First-principles data

We ran r2SCAN on an unsupported Ø 0.42 nm nanowire with [111] axial orientation, made of CoSi (P2_13) (Co5Si5 per period, 10 atoms in total) and found that its proportion of bulk bonds up to 2.75 Å long missing from the unrelaxed as-cut structure is 57 % and its undercoordinated atom fraction (as cut, before relaxation) is 100 %.

We ran r2SCAN on an unsupported Ø 1.33 nm nanowire with [111] axial orientation, made of IrAl (Pm-3m) (Al27Ir27 per period, 54 atoms in total) and found that its proportion of bulk bonds up to 3.11 Å long missing from the unrelaxed as-cut structure is 19 % and its undercoordinated atom fraction (as cut, before relaxation) is 56 %.

We ran r2SCAN on an unsupported Ø 0.62 nm nanowire with [001] axial orientation, made of RhSi (Pnma) (Rh7Si7 per period, 14 atoms in total) and found that its proportion of bulk bonds up to 2.89 Å long missing from the unrelaxed as-cut structure is 39 % and its undercoordinated atom fraction (as cut, before relaxation) is 100 %.

When a free-standing 0.74 nm diameter [100] nanowire of PtSi (Pnma) (16 atoms per repeat, as Pt8Si8) is calculated with r2SCAN, the proportion of bulk bonds up to 2.9 Å long missing from the unrelaxed as-cut structure is 28 % and the undercoordinated atom fraction (as cut, before relaxation) is 75 %.

When an unsupported Ø 1.26 nm nanowire with [100] axial orientation, made of MoSi2 (I4/mmm) (Mo10Si20 per period, 30 atoms in total) is calculated with r2SCAN, the proportion of bulk bonds up to 3.13 Å long missing from the unrelaxed as-cut structure is 21 % and the undercoordinated atom fraction (as cut, before relaxation) is 57 %.

We ran r2SCAN on an unsupported Ø 1.07 nm nanowire with [111] axial orientation, made of NiAl (Pm-3m) (Al19Ni19 per period, 38 atoms in total) and found that its proportion of bulk bonds up to 2.97 Å long missing from the unrelaxed as-cut structure is 23 % and its undercoordinated atom fraction (as cut, before relaxation) is 63 %.

When a free-standing 1.91 nm diameter [001] nanowire of CuAl2 (I4/mcm) (96 atoms per repeat, as Al64Cu32) is calculated with r2SCAN, the proportion of bulk bonds up to 3.06 Å long missing from the unrelaxed as-cut structure is 11 % and the undercoordinated atom fraction (as cut, before relaxation) is 38 %.

We ran r2SCAN on an unsupported Ø 0.56 nm nanowire with [111] axial orientation, made of Rh (Fm-3m) (12 atoms per period) and found that its proportion of bulk bonds up to 3.23 Å long missing from the unrelaxed as-cut structure is 46 % and its undercoordinated atom fraction (as cut, before relaxation) is 100 %.

When a free-standing 0.59 nm diameter [0001] nanowire of MoP (P-6m2) (6 atoms per repeat, as Mo3P3) is calculated with r2SCAN, the proportion of bulk bonds up to 2.94 Å long missing from the unrelaxed as-cut structure is 33 % and the undercoordinated atom fraction (as cut, before relaxation) is 100 %.

When an unsupported Ø 0.46 nm nanowire with [110] axial orientation, made of Co (Fm-3m) (4 atoms per period) is calculated with PBEsol, the proportion of bulk bonds up to 2.94 Å long missing from the unrelaxed as-cut structure is 46 % and the undercoordinated atom fraction (as cut, before relaxation) is 100 %.

When a free-standing 1.01 nm diameter [100] nanowire of W (Im-3m) (16 atoms per repeat) is calculated with r2SCAN, the proportion of bulk bonds up to 3.3 Å long missing from the unrelaxed as-cut structure is 27 % and the undercoordinated atom fraction (as cut, before relaxation) is 75 %.

We ran r2SCAN on a free-standing 1.09 nm diameter [111] nanowire of PtAl (P213) (54 atoms per repeat, as Al27Pt27) and found that its proportion of bulk bonds up to 3.12 Å long missing from the unrelaxed as-cut structure is 25 % and its undercoordinated atom fraction (as cut, before relaxation) is 72 %.